| formula | space group | method | ΔE_f [eV/atom] |
|---|---|---|---|
| Hf3MoN6 | Ia-3 | r²SCANh | -1.35 |
| ZrAsF | P1, no. 1 | r²SCAN+rVV10 | -2.32 |
| La2CuSiN4 | P-1 | DFT (r2SCAN) | -1.18 |
| Zr3Pd4B3 | P321 | DFT (r2SCAN) | -0.71 |
| Zr3Se5 | P-1, no. 2 | r²SCAN+rVV10 | -1.60 |
| Cr5C2Se | Cmmm, no. 65 | DFT (r2SCAN) | -0.03 |
| GeS3 | C2/m, no. 12 | r²SCAN+rVV10 | -0.27 |
| YAg3PdO4 | C2/m, no. 12 | DFT (r2SCAN) | -1.23 |
| BaGa2TiO6 | R3m, no. 160 | DFT (r2SCAN) | -2.73 |
| Rb12GaGe4TaS18 | Cm, no. 8 | r²SCAN+rVV10 | -1.18 |
| TiPtCu2 | P21/m | DFT (r2SCAN) | -0.47 |
| Ba2CoS3 | Pnma, no. 62 | DFT (r2SCAN) | -1.79 |
| Li5NbO4 | Pmmn, no. 59 | DFT (r2SCAN) | -1.90 |
| Zn2Al2PN5 | P1 | r²SCAN+rVV10 | -1.05 |
| TcCCl7 | P-1, no. 2 | r²SCAN+rVV10 | -0.60 |
| CoTiMoS6 | R-3m, no. 166 | r²SCAN+rVV10 | -0.94 |